CoRu2O6 in P-31m, No. 162 by r²SCAN+U → net magnetic moment 0.3 μB per atom
K2Fe3Se4 in Ibam, No. 72 by r2SCAN → formation energy -0.8 eV per atom
(NH4)2MnCl6 in I4/m, No. 87 by r²SCAN+rVV10 → density 2.24 g/cm³, energy above competing phases -45 meV/atom, cohesive energy 3.22 eV/atom
KAgAu2Se2 in C2/m, No. 12, temperature: 300, doping: 20 by r²SCAN with spin-orbit coupling → conductivity mass with 10²⁰ electrons per cm³ at 300 K 0.47 mₑ, peak power factor with electrons at 300 K for 10 fs 4.2 μW/(cm K²), peak power factor with electrons at 300 K for 10 fs along the best axis 6.1 μW/(cm K²), conductivity mass with 10²⁰ holes per cm³ at 300 K 0.69 mₑ, peak power factor with holes at 300 K for 10 fs 3.9 μW/(cm K²), peak power factor with holes at 300 K for 10 fs along the best axis 7.7 μW/(cm K²)
Cs2Hg3Sn2 in P-43m by PBE → volume 44 Å³ per atom
NaCuFeF6 in Pc, No. 7 by r²SCAN+U → volume 12 Å³ per atom
antiperovskite Co3InN by PBE → calculated band gap 0.0 eV
BaSnN2 in P212121, No. 19, non-spin-polarized by r2SCAN → calculated band gap 2.0 eV
MoClF2 in Imma by r2SCAN → density 4.26 g/cm³, energy above competing phases 63 meV/atom, cohesive energy 4.24 eV/atom
NiO in Fm-3m, start: HSE06 by spin-polarised G0W0@HSE06 (with PBEsol+U's spin-orbit coupling added) → band gap by G0W0 from HSE06 with spin-orbit coupling 5.00 eV, splitting of the conduction edge between the spins by G0W0 from HSE06 with spin-orbit coupling 0.00 eV, margin from the conduction edge up to the lowest empty d level by G0W0 from HSE06 with spin-orbit coupling 0.55 eV
CuCrVO7 in Cc by PBE → formation energy -1.6 eV per atom
ScNi2B2 in C2/c, No. 15 by r2SCAN → bulk modulus 176 GPa